First-principles data

compound & symmetry & method & net magnetization [Bohr magnetons per atom] \\
\hline
CaNb2C3 & C2/m & r²SCAN & 0.0 \\